zirconium monotelluride (ZrTe) (P-6m2, hexagonal), (10-10) face, Te termination above Zr; DFT-r2SCAN; workfunction: 4.49 eV
(10-11) SnNbSe2 surface (P6_3/mmc, hexagonal), a half-occupied layer of Se termination above Sn; DFT-r2SCAN; workfunction: 4.86 eV
(101) V3(P2S6)2 surface (C2, monoclinic), 2 P termination above 2 S; r²SCAN+rVV10; workfunction: 5.98 eV
(101) ThCr2Si2-type BaCo2As2 surface, As termination above Co; DFT-r2SCAN; site-projected magnetic moment of the outermost Co atoms: 1.55 μ_B
MgCdSe2 (P-4m2), Eu on Cd's site; r²SCAN+rVV10 with HSE06 band edges; zero-phonon transition energy for electron capture by the q = +1 defect: 1.69 eV; Franck–Condon shift for electron capture at charge +1: 0.18 eV; emission maximum assuming radiative electron capture by a center of charge +1: 1.51 eV; emission FWHM at 300 K for electron capture in charge state +1: 0.23 eV
fluorite calcium fluoride, calcium divacancy (V_Ca–V_Ca); PBE0 (remark: the host may rearrange around v_Ca–v_Ca(-2)); association energy for (V_Ca-V_Ca)^{-2} from V_Ca^{-1} + V_Ca^{-1} (positive if bound): 1.28 eV
TaMnRuRh (F-43m), (110) surface, ending in TaMnRuRh over TaMnRuRh; DFT-r2SCAN; γ_surf: 2.51 J/m2
(0001) Bi2NiGaO6 surface (R3, rhombohedral), Bi termination above 3 O, from the bulk band edges; DFT-r2SCAN; ionisation energy: 3.96 eV
ordered In1.5Al0.5O3 (R-3, rhombohedral), Mg substitutional on In (Mg_In); r²SCAN with HSE06 band edges; zero-phonon transition energy for electron capture by the q = 0 defect: 2.24 eV; Franck–Condon shift for electron capture at charge 0: 1.11 eV; mean phonon energy of the q → q − 1 electron-capture transition with q = 0: 53 meV; lower-bound estimate of the Huang–Rhys parameter S for electron trapping in charge state 0: 20.8; classical electron capture barrier for charge state 0: 0.29 eV; emission maximum assuming radiative electron capture by a center of charge 0: 1.13 eV
Sr2Al2O5 (Ima2), Si on Al's site, site 4b at 0.25 0.57 0.02, in the growth that favours it most; r²SCAN with HSE06 band edges; formation energy with the Fermi level at midgap: -0.41 eV
(001) LaNiSb2 surface (P4/nmm, tetragonal), 2 Sb termination above La; DFT-r2SCAN; workfunction: 5.37 eV
(110) Sc4O surface (Cmce, orthorhombic), 2 Sc termination above 2 Sc and, on the other side, O termination above 2 Sc; DFT-r2SCAN; avg. surface energy γs: 1.42 J/m2; directionally averaged mean tensile surface stress f: 0.0 N/m